[ωB97M-V/SMD//B3LYP-D4] wet-etch step in which aqueous F⁻ together with NH4⁺ breaks the Si-Ge bond of Si(GeH3)3-GeH3 (cluster model for SiGe), 3 additional explicit water molecules, 1 M preassociated etchant, associative pathway (remark: this method missed its lab check): electronic energy of the product complex relative to the isolated reactants = -42.7 kJ mol⁻¹